Calculated properties

[PBEsol+SOC] CrRh2Pb in I4/mmm, -1% biaxial strain in the (001) plane: density of states within about 0.4 eV of the Fermi energy = 0.632 states/eV per atom, max. atomic spin moment ms = 2.916 Bohr magnetons, largest absolute orbital contribution to an atom's magnetic moment = 0.004 Bohr magnetons
[WC] AuSbAs in P213, #198: density of states within about 0.4 eV of the Fermi energy = 0.403 states/eV per atom
[DFT (r2SCAN)] ordered LaAs0.125P0.375Sb0.5 in I4/mmm, #139, on the lattice of Y8AsP3Sb4: density of states within about 0.4 eV of the Fermi energy = 0.151 states/eV per atom
[DFT (LDA)] VTi2Pt2S10 in P-3m1, #164: density of states within about 0.4 eV of the Fermi energy = 0.337 states/eV per atom, spin polarization around the Fermi energy = 30.59 %, max. atomic spin moment ms = 1.115 Bohr magnetons
[HSEsol] Ti6C3S2 in C2/m, #12, -1% biaxial strain in the (100) plane: density of states within about 0.4 eV of the Fermi energy = 0.351 states/eV per atom, strain energy per atom = 2.619 meV atom⁻¹, mean in-plane stress (negative in compression) = -3.332 GPa
[TM] TiNi4Zn2Ge in Immm, #71: density of states within about 0.4 eV of the Fermi energy = 0.540 states/eV per atom
[hybrid DFT (HSE06)] Ti8N in P42/mnm, #136: density of states within about 0.4 eV of the Fermi energy = 0.868 states/eV per atom
[r2SCAN+rVV10] Sc3YN2 in P63/mmc, #194, +2.4% biaxial strain in the (0001) plane: density of states within about 0.4 eV of the Fermi energy = 0.773 states/eV per atom